Simulation summary

* ligand-exchange channel of the gas-phase WCl₅ + SiH₃N(CH₃)₂ reaction leading to W(N(CH₃)₂)Cl₄ + SiH₃Cl: transition-state theory with Eckart tunneling on PBE0-D3(BJ)//ωB97X-D3(BJ) (remark: not checked against measurements; overstated, as the saddle lies below the reactants; strong spin-orbit coupling is left out) log10 of the rate constant in cm³ molecule⁻¹ s⁻¹ (100 °C, high-pressure limit) -16.6, log10 of the rate constant in cm³ molecule⁻¹ s⁻¹ (200 °C, high-pressure limit) -16.5, log10 of the rate constant in cm³ molecule⁻¹ s⁻¹ (300 °C, high-pressure limit) -16.4, log10 of the rate constant in cm³ molecule⁻¹ s⁻¹ (400 °C, high-pressure limit) -16.3
* Σ9 (221)[1-10] symmetric tilt grain boundary in bcc W: PBEsol + SOC + Landauer transport (remark: the same calculation in r2SCAN missed its lab check; may not be converged) specific resistance 1.95 fΩ m², mean electron reflection probability 60.3 %, Landauer conductance per area 0.3098 ×10¹⁵ S/m²
* amorphous ternary oxide containing indium and gallium in a mole ratio of 1 to 1, O atom (bonded to 2 In and 1 Ga; 2.90 Å from the defect) at an O vacancy holding two H (charge +2; as one H on metal and a hydroxyl; the missing O was bonded to 2 In and 1 Ga; nearest metals Ga at 1.9 Å, In at 2.3 Å, In at 2.3 Å, Ga at 3.6 Å and In at 3.7 Å): HSE06 on r2SCAN geometries (remark: such values missed their lab check; a learned potential made the glass) quadrupole coupling C_Q of ¹⁷O 5.07 MHz
* SiH₃I adsorbed on Si-terminated IrSi(011) (axes b < a < c): rev-vdW-DF2 (remark: this method missed its lab check on binding energies; some starts fell apart, so it may be short-lived) harmonic free energy of adsorption at 10 Pa (200 °C) 0.58 eV, harmonic free energy of adsorption at 10 Pa (300 °C) 0.81 eV, harmonic free energy of adsorption at 10 Pa (400 °C) 1.04 eV